Within PBEsol, Sr3Au2Sn3Pb (Cm) is found to have a ΔE$_{f}$ of -0.6 eV per atom. Within HSE06, Ta2O5 (C2/m) is found to have a ΔE$_{f}$ of -2.9 eV per atom. In experiments on Ta2O5 (phase not stated), the formation enthalpy is -2089.2 kJ/mol. Within r2SCAN, monoclinic ordered Sc$_{0.2}$In$_{0.4}$Al$_{0.4}$N (Cm) is found to have a ΔE$_{f}$ of -1.0 eV per atom. Hf2CN4 (P-3m1) was studied in vdW-DF-C09, where its ΔE$_{f}$ equals -1.4 eV per atom. Within PET-OMat-S (machine-learned potential), rhombohedral intermetallic Ca$_{4}$La (R$\bar{3}$m) is found to have a ΔE$_{f}$ of 0.0 eV per atom. CuInSnSe4 (I-4) was studied in r2SCAN, where its ΔE$_{f}$ equals -0.5 eV per atom. Within r2SCAN, cubic ordered Zn$_{0.25}$Cd$_{0.75}$Te (P$\bar{4}$3m) is found to have a ΔE$_{f}$ of -0.6 eV per atom. Within r2SCAN+D3(BJ), monoclinic ordered W$_{0.2}$Mo$_{0.8}$S$_{0.8}$Se$_{1.2}$ (Cm) is found to have a ΔE$_{f}$ of -0.9 eV per atom. monoclinic LuSeO$_{3}$F (P2$_{1}$/m) was studied in r2SCAN+rVV10, where its ΔE$_{f}$ equals -2.6 eV per atom. Within PBEsol, monoclinic CaLaO$_{4}$ (calcium lanthanum oxide) (Cm) is found to have a ΔE$_{f}$ of -2.4 eV per atom. tetragonal CsRbCaCl$_{4}$ (cesium rubidium calcium chloride) (I4mm) was studied in r2SCAN, where its ΔE$_{f}$ equals -2.5 eV per atom. tetragonal intermetallic Hf$_{2}$Nb$_{2}$Zn (I4/mmm) was studied in MS-B86bl (remark: doubtful: it includes the strain energy of another functional's geometry), where its ΔE$_{f}$ equals -0.1 eV per atom. Within r2SCAN, tetragonal intermetallic GaSn$_{2}$Bi (I$\bar{4}$2d) is found to have a ΔE$_{f}$ of 0.0 eV per atom. Within r2SCAN-L, tetragonal intermetallic Ti$_{3}$VMo$_{4}$Pd$_{4}$ (I4mm) is found to have a ΔE$_{f}$ of -0.3 eV per atom. monoclinic Sc$_{5}$SnTe$_{5}$ (scandium tin telluride) (C2/m) was studied in SevenNet-l3i5 (machine-learned potential), where its ΔE$_{f}$ equals -1.1 eV per atom. monoclinic PdNiGe$_{2}$ (palladium nickel germanide) (P2$_{1}$/m) was studied in HSE06 (remark: doubtful: it includes the strain energy of another functional's geometry), where its ΔE$_{f}$ equals -0.4 eV per atom. Within PBEsol, tetragonal Pd$_{4}$S (palladium sulfide) (P$\bar{4}$2$_{1}$c) is found to have a ΔE$_{f}$ of -0.2 eV per atom. Experimentally, it has a formation enthalpy of -16.5 kcal/mol (298 K). cubic intermetallic Ti$_{2}$CoCu (Fm$\bar{3}$m) was studied in HSE06 (remark: doubtful: it includes the strain energy of another functional's geometry), where its ΔE$_{f}$ equals 0.0 eV per atom. monoclinic intermetallic In$_{2}$Al (C2/c) was studied in PBEsol, where its ΔE$_{f}$ equals 0.1 eV per atom. tetragonal Mg$_{2}$Co$_{2}$Si (magnesium cobalt silicide) (P4/mbm) was studied in r2SCAN, where its ΔE$_{f}$ equals -0.1 eV per atom. Within SCAN+rVV10, BaCaCdAsBi (Cmc21) (remark: doubtful: it includes the strain energy of another functional's geometry) is found to have a ΔE$_{f}$ of -1.0 eV per atom. Within HSE06, monoclinic ZnCaBaNSb (P2$_{1}$/m) is found to have a ΔE$_{f}$ of -0.8 eV per atom. tetragonal intermetallic Sc$_{6}$CuAuAl$_{4}$ (I4/mmm) was studied in PBEsol, where its ΔE$_{f}$ equals -0.5 eV per atom. monoclinic ordered Sb$_{2}$Se$_{0.5}$Te$_{2.5}$ (P2/m) was studied in r2SCAN+rVV10 (remark: doubtful: it includes the strain energy of another functional's geometry), where its ΔE$_{f}$ equals -0.2 eV per atom. monoclinic HfSnO$_{4}$ (hafnium tin oxide) (P2/c) was studied in SevenNet-0 (machine-learned potential), where its ΔE$_{f}$ equals -2.6 eV per atom. Within PBEsol, orthorhombic Ni$_{3}$CN (Cmcm) is found to have a ΔE$_{f}$ of 0.3 eV per atom. Within r2SCAN, tetragonal intermetallic MnFe$_{3}$ (I4/mmm) (remark: doubtful: it includes the strain energy of another functional's geometry) is found to have a ΔE$_{f}$ of 0.4 eV per atom. Within MACE-MPA-0 (machine-learned potential), tetragonal SrCuZnGe$_{2}$ (strontium copper zinc germanide) (P4/nmm) is found to have a ΔE$_{f}$ of -0.3 eV per atom. Within HSE06, monoclinic ordered RbCuMnTe$_{0.5}$S$_{1.5}$ (C2) (remark: not the ground state) is found to have a ΔE$_{f}$ of -1.0 eV per atom. Within PBEsol, AuSb (R-3m) is found to have a ΔE$_{f}$ of 0.0 eV per atom. Within BEEF-vdW, orthorhombic Sc$_{6}$AlN$_{7}$ (scandium aluminum nitride) (Immm) (remark: doubtful: it includes the strain energy of another functional's geometry) is found to have a ΔE$_{f}$ of -1.7 eV per atom. Within r2SCAN, monoclinic intermetallic Ba$_{4}$MgAgSn$_{4}$ (Cm) is found to have a ΔE$_{f}$ of -0.7 eV per atom.